crystal & space group & system & method & result \\
\hline
ordered PbBe2S1.5Se1.5 & P3m1 & - & PET-MAD-S 1.6 (machine-learned potential) & lowest optical phonon at the zone centre (negative if imaginary) 10.31 cm⁻¹ \\
tetragonal diiron boride & I4/mcm & pressure: 8 GPa & r²SCAN & lowest optical phonon at the zone centre (negative if imaginary) -119.3 cm⁻¹ \\
B5PAsSb3 & R3m & +1.5% biaxial strain in the (10-10) plane, other dimensions held & r²SCAN & lowest optical phonon at the zone centre (negative if imaginary) 71.79 cm⁻¹ \\
CuCdI3 & C2/m & - & SevenNet-0+D3(BJ) (machine-learned potential) & lowest optical phonon at the zone centre (negative if imaginary) 21.68 cm⁻¹ \\
Sc3Ni2Hg & P4/mmm & on the lattice of Sc3Ni2Zn & HSE06 & lowest optical phonon at the zone centre (negative if imaginary) 71.90 cm⁻¹ \\
Ag3CuPd2Sn2 & Amm2 & - & PBEsol & lowest optical phonon at the zone centre (negative if imaginary) 54.78 cm⁻¹; electron-phonon coupling constant λ 0.409; electrons' mean free path at 300 K 8.304 nm \\
Cd3Zn3S2Te4 & Cm & (001) plane strained biaxially by +1% & HSE06 & lowest optical phonon at the zone centre (negative if imaginary) 27.97 cm⁻¹ \\
Pd4AuIn & C2/m & at 9 GPa & r²SCAN & lowest optical phonon at the zone centre (negative if imaginary) 105.3 cm⁻¹ \\
CaScZn4 & Pmmm & - & PBEsol & lowest optical phonon at the zone centre (negative if imaginary) 90.90 cm⁻¹ \\
ordered AuIn0.5Ga0.5Se2 & I-4 & - & r²SCAN & lowest optical phonon at the zone centre (negative if imaginary) -26.65 cm⁻¹ \\
ordered In0.875Al0.125P & F-43m & - & r²SCAN & lowest optical phonon at the zone centre (negative if imaginary) 55.34 cm⁻¹; mean lattice thermal conductivity at 300 K 37.44 W/(m K); mean lattice thermal conductivity at 300 K with a single isotope of each element 37.72 W/(m K) \\
gallium vanadate & F-43m & - & HSE06 & lowest optical phonon at the zone centre (negative if imaginary) -47.59 cm⁻¹ \\
LaTiAu2Ga & I-4m2 & - & HISS & lowest optical phonon at the zone centre (negative if imaginary) 75.02 cm⁻¹ \\
TiTaPdAl3 & Amm2 & - & MACE-MPA-0 (machine-learned potential) & lowest optical phonon at the zone centre (negative if imaginary) 85.28 cm⁻¹ \\
ordered Cd0.5Zn0.5S0.75Se0.25 & Amm2 & - & r²SCAN & lowest optical phonon at the zone centre (negative if imaginary) 41.30 cm⁻¹; mean lattice thermal conductivity at 300 K 8.923 W/(m K); mean lattice thermal conductivity at 300 K with a single isotope of each element 9.222 W/(m K) \\
ordered Sn0.6Ge0.2Si0.2 & R3m & under +5.4% shear between [1-100] and [0001] & MACE-MPA-0 (machine-learned potential) & lowest optical phonon at the zone centre (negative if imaginary) 21.65 cm⁻¹ \\